Simulation summary

Compound	Space group	System	Method	Result
triclinic cadmium bismuth arsenide (Cd₃Bi₄As₂)	P1̄	(001) surface plane	r²SCAN+rVV10	surface formation energy 0.5 J/m²
triclinic zirconium nitride (Zr₇N₈)	P1̄	-	RPBE	ΔE_H (RPBE) -0.09 eV; E_ads of OH (RPBE) -1.176 eV; RPBE adsorption energy of H relative to that of OH 1.08 eV
BaCa2Si3O9	P-1	elements: Ba and Ca	r2SCAN	ΔE for the lowest-energy Ba↔Ca site swap 0.91 eV
Sn7VO16	C2	-	r²SCANh	volume per atom 11 A^3/atom
CoCu3	R-3m	-	r2SCAN	incompressibility 171 GPa
YInO3	P63cm	-	r2SCAN	net spin moment 0.0 μB/atom
SnGeO4	Cmmm	-	HSE06	n-type Fermi surface complexity factor N_v*K* from HSE06 1; m_e* (HSE06, lightest direction) 0.21 m_0; HSE06 conduction-band effective mass in the heavy-mass direction 0.28 m_0; assured electron complexity factor (HSE06) 1; assured electron DOS mass m_de calculated with the HSE06 hybrid functional 0.24 m_0; minimum vertical separation between the two lowest conduction bands near the CBM (HSE06, up to 5 eV) 4.61 eV
(301) tetragonal intermetallic Nb₂Ir surface	P4₂/mnm	-	r²SCAN+rVV10	E_vac − E_F 3.9 eV